Simulation summary

Rh (fcc) sigma-9 (114)[1$\bar{1}$0] symmetric tilt boundary containing Ti, 1 solute atom per 1.23 nm² | r²SCAN (remark: not checked against measurements; the host has moments that may be an artifact; the fracture surfaces are metastable) | ΔE$_{seg}$,FS from substitutional bulk Rh, minimum-energy site on either fracture surface, negative if bound -0.57 eV